DFT results

crystal & system & method & remark & Bader atomic charge of H [e] \\
\hline
interstitial H in amorphous InGaZnO4 (cooled at 3 K/ps) & charge 0, with H bonded to Zn at 1.83 Å, and 2.16 Å from the nearest O & r2SCAN meta-GGA & a learned potential made the glass & -0.14 \\